PbSnSSe (10-10) surface (R-3m), film 6.0 angstroms in thickness; r2SCAN meta-GGA; EA: 4.04 eV
HfTa5C5 (C2/m), neutral B_i, relative to the pure elements, supercell of 33 atoms; r2SCAN meta-GGA; formation energy E_f: -1.28 eV
ZrTiZnGa (I-4m2); PET-MAD-S 1.6 (machine-learned potential) (remark: without LO-TO splitting); highest-frequency Γ mode without LO–TO splitting: 266 1/cm
SrAu3Ga (P4/nmm); r2SCAN meta-GGA; calculated energy band gap: 0.00 eV
Ba2SrNBi (P4/mmm), neutral Sr vacancy, 30-atom cell, from the pure elements; DFT (PBEsol) (remark: doubtful); formation energy E_f: 2.20 eV
scheelite-type USiO4; PBEsol+SOC; largest on-site spin moment: 1.643 μ_B; maximum on-site orbital magnetic moment (absolute value): 2.230 μ_B
TlNiO3 (001) surface (Pnma), film 10.4 angstroms in thickness; r2SCAN meta-GGA; density of states within about 0.2 eV of the Fermi energy: 0.154 states/eV per atom; spin polarization around the Fermi energy: 97.42 %; largest on-site spin moment: 0.978 μ_B
Gd2Si2O7 (P21/c), (010) surface, 5.5 Å film; DFT (PBEsol); avg. NN distance rNN: 1.737 Å; separation of the film's two opposite outermost atomic planes: 4.207 Å; shortest interatomic distance: 1.621 Å